Task: estimate the HSE06 result for Sr on Ge's site in diamond-cubic Ge [Fd-3m] (charge -2, Sr relaxed off the site, like an interstitial beside a vacancy) (remark: its small supercell probably lowers the symmetry; from a small supercell, whose images affect the defect strongly; rough, as an atom is too loosely held to be harmonic).
Answer: Sr–Ge stretching force constant for the 3 nearest Ge atoms among the neighbors of Sr and of its initial site 4.7 eV/Å², k_stretch(Sr–Ge) for the 4th closest Ge to Sr among those adjacent to it or to its initial site 4.2 eV/Å² and k_stretch(Sr–Ge) for the 5th closest Ge to Sr among those adjacent to it or to its initial site 1.5 eV/Å²

Task: estimate the transition-state theory with Eckart tunneling on PW6B95-D3(BJ)//ωB97X-D3(BJ) result for the vapor-phase abstraction reaction of Al(C2H5)3 with hydrogen atoms producing Al(C2H4)(C2H5)2 and H2.
Answer: log10 of the high-pressure-limit rate constant (cm³ molecule⁻¹ s⁻¹) at 100 °C -10.0, log10 of the high-pressure-limit rate constant (cm³ molecule⁻¹ s⁻¹) at 200 °C -10.2, log10 of the high-pressure-limit rate constant (cm³ molecule⁻¹ s⁻¹) at 300 °C -10.3 and log10 of the high-pressure-limit rate constant (cm³ molecule⁻¹ s⁻¹) at 400 °C -10.3

Q: What does HISS give for the (S_{O} + V_{O}) complex in wurtzite ZnO (spin-polarized, total moment 0 μB at charge state +2 and 1 μB at charge state +1, not the lowest-energy structure but a metastable one at charge state +1) (remark: one charge is never the lowest (negative U); such barriers missed their lab check, and real ones can be far lower)?
A: The classical hole capture barrier at charge +1 from the configuration coordinate diagram is 0.32 eV.

Task: estimate the rev-vdW-DF2 result for the reaction Co(acac)2(g) → Co(s) + 9/2 C(s) + 2 CO2(g) + 7/2 CH4(g) (acac: acetylacetonate) (remark: this method missed its lab check, putting depositions too far uphill).
Answer: ΔE_elec of reaction -2.98 eV, reaction free energy at 200 °C with each gas at 1 bar -6.06 eV, reaction free energy at 300 °C with each gas at 1 bar -6.64 eV and reaction free energy at 400 °C with each gas at 1 bar -7.20 eV

Q: What does LAK ΔSCF on r2SCAN geometries give for the nearest metal to an H on metal at an O vacancy holding one H (charge -1; with two electrons trapped on metals) in non-crystalline InGaZnO4 formed by cooling at 270 kelvin per picosecond (remark: not checked against measurements; a learned potential made the glass; most sites may ionize in a larger cell; some sites aren't minima in HSE06; some sites include a lasting rearrangement of the glass; most sites are probably less stable than at charge +1)?
A: The 1-standard-deviation spread of the Ga 2p XPS chemical shift over the 14 sites at which that atom is gallium is 0.24 eV.

Q: What does optB88-vdW on rev-vdW-DF2 geometries give for an ordered monolayer of the phosphonic acid C12H27O3P (R-PO(OH)2 → RPO3H* + ½ H2, R = dodecyl) on bare Ti(0001) (3.85 molecules per nm², 2 per cell) (remark: not checked against measurements; r2SCAN+rVV10's magnetism here may be an artefact; a packing that reacted further is lower, so the layer may not last; without spin, though the layer may be magnetic)?
A: The average reaction energy per adsorbate (uncoated surface and gas as reference, negative = favourable) is -5.27 eV.

Task: estimate the ωB97M-V//r2SCAN+rVV10 result for the etch step *Hf + *OH + HF(g) + NH3(g) → *Hf-F + H2O(g) + NH3(g) (HF turning OH into H2O, with NH3 as the proton's relay) on amorphous HfO2 with 6.7 OH per nm² (1.19 nm² cell) (remark: not checked against measurements; one patch of a glass that a learned potential made; the product is barely a minimum).
Answer: E(adsorbed products) − E(separated reactants) -1.36 eV

Q: What does r2SCAN molecular dynamics give for one impact of a neutral 5 eV O atom on single-layer MoS2 (incident along the normal, aimed at a point 0.1 Å from the highest Mo atom, on a line that passes 1.77 Å from S at the top and 1.80 Å from S at the top, slab at 0 K) (remark: one trajectory, not a mean)?
A: The max. O depth relative to the highest host atom (positive below, negative above) is -0.02 Å, the nearest approach of the impinging particle to any molybdenum atom is 1.72 Å and the nearest approach of the impinging particle to any sulfur atom is 1.29 Å.

Q: What does r2SCAN+rVV10 with HSE06 band edges give for Li on Al's site in Al4Sb3As [P-43m] (an ordered alloy, in the growth that favours it most, with chemical potentials relative to the elements of -1.01 eV for Li and -0.48 eV for Al) (remark: not converged with the cell's size; not checked against measurements)?
A: The ΔE_f(q = 0) with the Fermi energy at the VBM is 2.10 eV.

Q: What does r2SCAN+rVV10 give for the reaction O-SiHCl2* + O3 → O-SiCl2(OOOH)* (oxidant's insertion; following O-H* + SiHCl3 → O-SiHCl2* + HCl; the grafted Si is bonded to one O of the surface) on α-cristobalite SiO2(101) surface with a single-silanol density of 4.9 nm⁻² (1.63 nm² surface cell)?
A: The Bader charge on the reacting Si atom in the transition state is 2.90 e and the Bader charge on the reacting H atom in the transition state is -0.20 e.

Task: estimate the r²SCAN result for an O atom (bonded to 4 Zn; 2.96 Å from the defect) at interstitial H (charge -1; as H on metal; nearest metals Zn at 1.6 Å, Zn at 1.8 Å, Zn at 2.2 Å, Zn at 3.3 Å and Zn at 3.3 Å) in amorphous indium zinc oxide with an atomic In:Zn ratio of 1:5 (remark: not checked against measurements; a learned potential made the glass; usually not the lowest form at this charge; includes a lasting rearrangement of the glass; without the cell's charged background, about 0.2 eV higher per unit of positive charge; with the core hole its sign may differ).
Answer: initial-state O 1s core-level shift (CLS) from the mean O binding energy in the defect-free film -0.09 eV and ΔE_B(O 1s, initial state) with respect to the same site in the defect-free cell -0.06 eV

Q: What does RPBE//rev-vdW-DF2 give for the dissociation step *CCHCHCC → *CCHCHC + *C on the (100) facet of Ir?
A: The reaction barrier measured from the adsorbed reactant is 1.35 eV.

Task: estimate the r²SCAN result for the Ru_{Si} defect in zinc-blende SiGe (chemically ordered alloy, defect charge 0) (remark: such values missed their lab check; metastable, as the same atoms form a lower defect; one k-point can split like atoms by about 0.3 eV; the frozen core may make Si's shifts 10 to 20% too large).
Answer: initial-state Si 2p core-level binding-energy shift relative to the perfect crystal, averaged over 12 atoms 3.9 Å from the defect center -0.05 eV

Task: estimate the r²SCAN result for the (Mn_{Ga} + V_{Ga}) complex in wurtzite GaN (charge-state-specific ground-state geometry) (remark: the spin is unsure; not checked against measurements).
Answer: Ω_rel for q = +1 with E_F at the valence-band maximum 1.0 Å^3, relaxation volume in charge state +1 with the Fermi level at the conduction band minimum 6.7 Å^3, formation energy shift per percent of tensile biaxial (001) strain, q = +1, at E_F = E_V -62 meV/%, minimum ∂E_form/∂ε over orientations, uniaxial tension along [100] with lateral relaxation, charge state +1, Fermi level at E_v -41 meV/% and maximum strain derivative of the defect formation energy over orientations, uniaxial tension along [100], charge state +1, Fermi level at the VBM 7 meV/%

Task: estimate the RPBE//rev-vdW-DF2 result for the dissociation of adsorbed COOH into adsorbed CO2 and H on CO-precovered Rh(211) (5.6 CO per nm²) (surface cell area 1.07 nm²) (remark: not checked against measurements).
Answer: reaction energy at infinite separation of the adsorbed species -0.29 eV

Q: What does r²SCAN give for three-coordinated Si defect (2 × N, 1 × O neighbors) near the interface of Si(001) with Si2N2O (3.4 Å into the amorphous Si2N2O from interface 2, total charge 0, reaction: Si• + HF → Si-F + H) (remark: one path at one site in one model; the released atom ends up bonded, not free; an end point may not be fully relaxed; the reactants have a lower arrangement; not checked against measurements)?
A: The ΔE = E_final − E_initial is -1.18 eV.

Task: estimate the r²SCAN result for a Zr atom (bonded to 6 O at 2.07 to 2.53 Å and 1 H at 2.31 Å; bonded to the added H; 2.5 Å into the orthorhombic Hf0.5Zr0.5O2 from the electrode's outer plane that the polarization points away from) at interstitial H (1.5 Å into the orthorhombic Hf0.5Zr0.5O2 from the electrode's outer plane that the polarization points away from) in a stack of Hf0.5Zr0.5O2 (orthorhombic) between two W(001) contacts (remark: one small model of the interface).
Answer: Bader charge on Zr in the ground state 2.39 e and electron gain Δn at the core-hole site (bands within ~1 eV of E_F) 0.60

Q: What does r2SCAN molecular dynamics give for the As knock-on in InGaAs2 (CuAu-ordered zinc blende lattice, site with 2 Ga and 2 In neighbours, 144-atom simulation cell at 0 K, 10.9 eV recoil launched along [-1 0.89 0.53], 12° from the nearest bond direction, its line passing 0.5 Å from the Ga atom 2.4 Å in front, single trajectory)?
A: The recoil atom kinetic energy after 60.41 fs is 0.96 eV, the recoil atom kinetic energy after 92.69 fs is 0.14 eV, the recoil atom kinetic energy after 140.48 fs is 0.94 eV, the recoil atom kinetic energy after 199.79 fs is 0.02 eV, the recoil atom kinetic energy after 304.79 fs is 0.40 eV and the recoil atom kinetic energy after 454.79 fs is 0.06 eV.

Task: estimate the PBE0-D3(BJ) on r2SCAN+rVV10 geometries result for the reaction Si-O + HCl → Si-Cl + H-O of one molecule with one Si-O bond in amorphous La2Si2O7 (at one 1.69 Å bond picked as typical, with the attacked Si bonded to 4 O, and the leaving O to 2 Si and 1 La at angles of 90° and 135° to the bond) (remark: barely checked against measurements; a learned potential made the glass; other bonds change too; probably about 0.2 eV too low, to judge by coupled cluster on molecules; the search is unsure in glasses with a metal; the highest of 3 saddles; includes the molecule's move from another atom, where it may react more easily; leaves out any barrier to the bond's final parting).
Answer: reaction barrier measured from the molecule's most stable state beside the bond 0.12 eV

Q: What does optB88-vdW//rev-vdW-DF2 give for the reaction SiH3CH3* → SiH2CH3* + H* on Ni/Si-terminated NiSi(111) with 1.9 dmap (1-dimethylamino-2-propoxide) per nm² preadsorbed (1.54 nm² cell, dmap: 1-dimethylamino-2-propoxide) (remark: the same calculation in rev-vdW-DF2 missed its lab check on clean surfaces' barriers; an adsorbed state may be short-lived; the layer has a lower arrangement that the search missed; the saddle has no imaginary mode on a rigid slab; the barrier may be too low, as DFT didn't follow the whole path)?
A: The reaction barrier measured from the adsorbed reactant is 0.10 eV.

Task: estimate the binary-encounter-Bethe (BEB) theory on Hartree-Fock orbitals with an ωB97M-V threshold result for gaseous Pt(CO)3(CNMe) (name: tricarbonyl(methyl isocyanide)platinum) (remark: not checked against measurements).
Answer: total EI cross section (10 eV) 0.431 Å², total EI cross section (12 eV) 1.20 Å², total EI cross section (15 eV) 2.63 Å², total EI cross section (20 eV) 5.66 Å², total EI cross section (30 eV) 11.7 Å² and total EI cross section (50 eV) 17.3 Å²

Q: What does r2SCAN+rVV10 + harmonic transition-state theory on rescaled rev-vdW-DF2 geometries and vibrations give for F in-diffusion at Si-terminated tetragonal MoSi2(112) (F overlayer of areal density 9.7 nm⁻² (8 atoms per cell), most weakly held atom penetrating from its optimal site on the surface to its optimal site no more than 2.15 Å beneath it, remainder left adsorbed) (remark: not checked against measurements; a whole plane shifted sideways, so it may depend on the slab's size; a lower route may have been missed; rough, as the saddle is mainly a motion of other atoms)?
A: The log10 k (k in s⁻¹) at 200 °C is -56.4, the log10 k (k in s⁻¹) at 300 °C is -44.3 and the log10 k (k in s⁻¹) at 400 °C is -35.9.

Task: estimate the LAK on r2SCAN geometries result for a Ga atom (bonded to 5 O; to 4 O without the defect; 3.12 Å from the defect) at an O vacancy (charge +2; the missing O was bonded to 3 Ga; nearest metals Ga at 1.6 Å, Ga at 2.4 Å, Ga at 3.1 Å, In at 3.3 Å and Ga at 3.6 Å) in amorphous indium gallium oxide with an atomic In:Ga ratio of 1:5 (remark: such values missed their lab check; a learned potential made the glass; includes a lasting rearrangement of the glass).
Answer: C_Q(⁷¹Ga) -25.3 MHz

Q: What does r²SCAN give for magnesium-doped tetragonal HfO2 (P42/nmc), 3.12% of cation sites, with O vacancies on 1.56% (compensating) plus 3.12% (uncompensated) of O sites (zero stress, one Hf31MgO61 special quasirandom structure (SQS)) (remark: not checked against measurements; the tetragonal cell is distorted, and is tetragonal only on average; the atoms moved further after the cell was relaxed, which leaves some stress)?
A: The calculated band gap E_g (counting any defect levels) is 1.6 eV.